First-principles data

| Crystal | Space group | Functional | Density of states within about 0.2 eV of the Fermi level [states/eV per atom] |
|---|---|---|---|
| ZrSiCSn | Pmn21 | DFT (r2SCAN) | 0.485 |